Calculations on monoclinic Zr3MnN5 (C2/m) with r2SCAN+rVV10 yield a highest magnetic moment on any atom of 3.18 Bohr magnetons, a μ_0M_s of 0.00 T, a spin polarization ratio at the Fermi energy (absolute value) of 0.00 % and a lowest energy among non-FM spin configurations, referenced to FM of -45 meV per magnetic atom.
Calculations on monoclinic MgGa2GeMo2O10 (P2/c) with DFT (r2SCAN) yield a highest magnetic moment on any atom of 0.61 Bohr magnetons, a μ_0M_s of 0.00 T and a lowest energy among non-FM spin configurations, referenced to FM of -59.5 meV per magnetic atom.
With DFT (r2SCAN), we obtain for orthorhombic TiGaN2 (Pnma) (remark: the magnetic order is undecided) a highest magnetic moment on any atom of 0.37 Bohr magnetons, a μ_0M_s of 0.00 T, a spin polarization ratio at the Fermi energy (absolute value) of 0.00 % and a lowest energy among non-FM spin configurations, referenced to FM of -1 meV per magnetic atom.
Calculations on orthorhombic Mn3K2F9 (Cmmm) with r2SCAN+U yield a highest magnetic moment on any atom of 4.01 Bohr magnetons, a μ_0M_s of 0.80 T, a spin polarization ratio at the Fermi energy (absolute value) of 100 % and a lowest energy among non-FM spin configurations, referenced to FM of 14 meV per magnetic atom.
With r2SCAN+U, we obtain for monoclinic Fe5NaO8 (Cm) a highest magnetic moment on any atom of 3.93 Bohr magnetons, a μ_0M_s of 0.00 T and a lowest energy among non-FM spin configurations, referenced to FM of -214 meV per magnetic atom.
With r2SCAN+rVV10, we obtain for monoclinic Cr2Ni2Se5 (C2/m) a highest magnetic moment on any atom of 2.97 Bohr magnetons and a μ_0M_s of 0.00 T.
With r2SCAN+U, we obtain for monoclinic FeCs3I4F (Cm) (remark: the magnetic order is undecided) a highest magnetic moment on any atom of 3.20 Bohr magnetons, a μ_0M_s of 0.12 T and a lowest energy among non-FM spin configurations, referenced to FM of 0.0 meV per magnetic atom.
With r2SCAN+U, we obtain for monoclinic Fe21LiO32 (C2) a highest magnetic moment on any atom of 3.97 Bohr magnetons, a μ_0M_s of 0.50 T and a lowest energy among non-FM spin configurations, referenced to FM of -271 meV per magnetic atom.
With DFT (r2SCAN), we obtain for orthorhombic CrMo3C3 (Amm2) a highest magnetic moment on any atom of 2.25 Bohr magnetons, a μ_0M_s of 0.00 T, a spin polarization ratio at the Fermi energy (absolute value) of 0.00 % and a lowest energy among non-FM spin configurations, referenced to FM of -196 meV per magnetic atom.
Calculations on CaCoCrVSe6 (C2) with DFT (r2SCAN) (remark: the magnetic order is undecided) yield a highest magnetic moment on any atom of 2.81 Bohr magnetons, a μ_0M_s of 0.20 T and a lowest energy among non-FM spin configurations, referenced to FM of 1 meV per magnetic atom.
Calculations on trigonal NiCa4O5 (P-3m1) with r2SCAN+U (remark: the magnetic order is undecided) yield a highest magnetic moment on any atom of 1.70 Bohr magnetons, a μ_0M_s of 0.18 T and a lowest energy among non-FM spin configurations, referenced to FM of 0.0 meV per magnetic atom.
Calculations on tetragonal Sc2Mn2Sr3As2O5 (I4/mmm) with hybrid DFT (HSE06) yield a highest magnetic moment on any atom of 4.20 Bohr magnetons and a μ_0M_s of 0.00 T.
Calculations on cubic Co2FeMn (Fm-3m) with OFR2 yield a highest magnetic moment on any atom of 2.97 Bohr magnetons, a μ_0M_s of 2.32 T, a spin polarization ratio at the Fermi energy (absolute value) of 77 % and a lowest energy among non-FM spin configurations, referenced to FM of 207 meV per magnetic atom.
Calculations on hexagonal VTaS2 (P63/mmc) with r2SCAN+rVV10 yield a highest magnetic moment on any atom of 1.93 Bohr magnetons, a μ_0M_s of 0.00 T, a spin polarization ratio at the Fermi energy (absolute value) of 0.00 % and a lowest energy among non-FM spin configurations, referenced to FM of -243 meV per magnetic atom.
With DFT (r2SCAN), we obtain for tetragonal Pt6VTa (P4/mmm) a highest magnetic moment on any atom of 1.54 Bohr magnetons, a μ_0M_s of 0.00 T, a spin polarization ratio at the Fermi energy (absolute value) of 0.00 % and a lowest energy among non-FM spin configurations, referenced to FM of -21 meV per magnetic atom.
With DFT (r2SCAN), we obtain for monoclinic SnAuMnNbSi (P21/m) a highest magnetic moment on any atom of 3.03 Bohr magnetons, a μ_0M_s of 0.00 T, a spin polarization ratio at the Fermi energy (absolute value) of 0.00 % and a lowest energy among non-FM spin configurations, referenced to FM of -48 meV per magnetic atom.
With DFT (r2SCAN), we obtain for triclinic PtMn2SrTe6 (P1) a highest magnetic moment on any atom of 4.29 Bohr magnetons, a μ_0M_s of 0.00 T, a spin polarization ratio at the Fermi energy (absolute value) of 4 % and a lowest energy among non-FM spin configurations, referenced to FM of -331 meV per magnetic atom.
With r2SCAN+U, we obtain for cubic NiAcO3 (Pm-3m) a highest magnetic moment on any atom of 1.23 Bohr magnetons, a μ_0M_s of 0.20 T, a spin polarization ratio at the Fermi energy (absolute value) of 100 % and a lowest energy among non-FM spin configurations, referenced to FM of 127 meV per magnetic atom.
Calculations on cubic ReCu6Cs8F18 (Fm-3m) with r2SCAN+U (remark: the magnetic order is undecided) yield a highest magnetic moment on any atom of 1.47 Bohr magnetons, a μ_0M_s of 0.02 T and a lowest energy among non-FM spin configurations, referenced to FM of 0.0 meV per magnetic atom.
Calculations on Zn7Fe22O40 (P1) with r2SCAN+U yield a highest magnetic moment on any atom of 4.00 Bohr magnetons and a lowest energy among non-FM spin configurations, referenced to FM of -95 meV per magnetic atom.
Calculations on monoclinic Fe2Ba3O8 (C2/m) with DFT (r2SCAN) yield a highest magnetic moment on any atom of 2.05 Bohr magnetons, a μ_0M_s of 0.00 T and a lowest energy among non-FM spin configurations, referenced to FM of -4 meV per magnetic atom.
Calculations on LaCoB4 (Pbam) with DFT (r2SCAN) (remark: the magnetic order is undecided) yield a highest magnetic moment on any atom of 1.17 Bohr magnetons, a μ_0M_s of 0.19 T, a spin polarization ratio at the Fermi energy (absolute value) of 63 % and a lowest energy among non-FM spin configurations, referenced to FM of 0.0 meV per magnetic atom.
With r2SCAN+rVV10, we obtain for monoclinic Al2FeNiS5 (C2/m) (remark: the magnetic order is undecided) a highest magnetic moment on any atom of 3.64 Bohr magnetons, a μ_0M_s of 0.24 T, a spin polarization ratio at the Fermi energy (absolute value) of 48 % and a lowest energy among non-FM spin configurations, referenced to FM of -8.4 meV per magnetic atom.
With DFT (r2SCAN), we obtain for cubic RuFeTcSi (F-43m) a highest magnetic moment on any atom of 2.92 Bohr magnetons, a μ_0M_s of 0.00 T, a spin polarization ratio at the Fermi energy (absolute value) of 0.00 % and a lowest energy among non-FM spin configurations, referenced to FM of -22 meV per magnetic atom.
Calculations on orthorhombic Y5B (Pmmn) with DFT (r2SCAN) (remark: the magnetic order is undecided) yield a highest magnetic moment on any atom of 0.41 Bohr magnetons, a μ_0M_s of 0.18 T, a spin polarization ratio at the Fermi energy (absolute value) of 2 % and a lowest energy among non-FM spin configurations, referenced to FM of 0.0 meV per magnetic atom.
With r2SCAN+U, we obtain for orthorhombic InCuO3 (Pnma) a highest magnetic moment on any atom of 0.89 Bohr magnetons, a μ_0M_s of 0.00 T and a lowest energy among non-FM spin configurations, referenced to FM of -219 meV per magnetic atom.
With r2SCAN+U+rVV10, we obtain for monoclinic InCoF7 (P21) a highest magnetic moment on any atom of 0.81 Bohr magnetons, a μ_0M_s of 0.00 T and a lowest energy among non-FM spin configurations, referenced to FM of -1 meV per magnetic atom.
Calculations on tetragonal CrMoTaC (P4/nmm) with DFT (r2SCAN) yield a highest magnetic moment on any atom of 2.69 Bohr magnetons, a μ_0M_s of 0.00 T and a spin polarization ratio at the Fermi energy (absolute value) of 0.00 %.
With DFT (r2SCAN), we obtain for orthorhombic Mo2Nb2BaK3O12 (Fdd2) a highest magnetic moment on any atom of 0.56 Bohr magnetons, a μ_0M_s of 0.00 T, a spin polarization ratio at the Fermi energy (absolute value) of 0.00 % and a lowest energy among non-FM spin configurations, referenced to FM of -14 meV per magnetic atom.
Calculations on hexagonal Fe3Cr3Ge2B (P-62m) with DFT (r2SCAN) yield a highest magnetic moment on any atom of 2.30 Bohr magnetons, a μ_0M_s of 0.00 T, a spin polarization ratio at the Fermi energy (absolute value) of 0.00 % and a lowest energy among non-FM spin configurations, referenced to FM of -55 meV per magnetic atom.
With r2SCAN+U+rVV10, we obtain for orthorhombic manganese orthosilicate (Fddd) a highest magnetic moment on any atom of 4.14 Bohr magnetons, a μ_0M_s of 0.00 T and a lowest energy among non-FM spin configurations, referenced to FM of -40.1 meV per magnetic atom. When Mn2SiO4 (tephroite, Pnma) is measured, the ordered moment is 4.33 μB (single crystal, for Mn, 20 K, M2 site, antiferromagnetic component, in applied magnetic field, polarized neutron diffraction).
Calculations on monoclinic Mn2Li5O8 (Pm) with r2SCAN+U yield a highest magnetic moment on any atom of 1.34 Bohr magnetons, a μ_0M_s of 0.21 T, a spin polarization ratio at the Fermi energy (absolute value) of 100 % and a lowest energy among non-FM spin configurations, referenced to FM of 8.6 meV per magnetic atom.